First-principles data

Y6GaTe5 (C2/m), neutral Y vacancy (site 1 of 2), 36-atom cell, from the pure elements by PET-OMAD-S (machine-learned potential) => defect formation energy 2.07 eV